At the r2SCANh level, Nb2Ta15Ti2Bi5O54 (#1) shows a calculated band gap of 3.84 eV.